Computed values

HfO2 [Pca21], Ti on Hf's site next to interstitial H, charge +2, spin 1/2, about C1 symmetry, nucleus: Hf with 7 O at 2.11 to 2.22 Å, 2.16 Å from the atom with the most spin by HSE06 (remark: hardly checked against measurements for such a metal; the electron may be partly the host's own; the isotropic part lacks core polarization) => ¹⁷⁷Hf Fermi contact hyperfine interaction -13.7 MHz, dipolar ¹⁷⁷Hf hyperfine coupling constant T (A∥ = a_iso + 2T) -0.49 MHz